Computed values

RPBE//rev-vdW-DF2 predicts that the reaction of adsorbed RuF₅ with adsorbed BH₂ to form adsorbed RuF₄ and BH₂F on Ru(0001) (remark: further bonds break past the saddle) has an activation barrier with respect to the separately adsorbed reactants of 0.46 eV.